| Crystal | Symmetry | System | Method | Remark | Result |
|---|---|---|---|---|---|
| SnHf2Sb3 | P-4m2 | +1.5% (100) biaxial strain | HSE06 | - | N(E) within ~0.2 eV of EF 0.326 states/eV per atom; E_strain 5.360 meV atom⁻¹; average in-plane stress (σxx + σyy)/2 (tensile > 0) 2.281 GPa |
| SnCa4P | P4/mmm | - | r2SCAN | - | N(E) within ~0.2 eV of EF 0.387 states/eV per atom; Drude plasma energy ħω_p averaged over directions 2.439 eV; Drude plasma frequency for light polarized in the basal plane 2.223 eV; ωp ∥ c 2.824 eV; (ρλ)_avg over directions 35.12 10⁻¹⁶ Ω m²; ρλ perpendicular to the c-axis 40.91 10⁻¹⁶ Ω m² |
| CuPd2Sc3 | P4/mmm | - | LDA | doubtful: the average over energy may be far from the value at the Fermi level itself, and can even change the other way | N(E) within ~0.2 eV of EF 0.773 states/eV per atom |
| Co2YSiAs | I4mm | - | rev-vdW-DF2 | - | N(E) within ~0.2 eV of EF 0.696 states/eV per atom; near-EF spin polarization 29.58 %; maximum local spin moment 0.429 μB |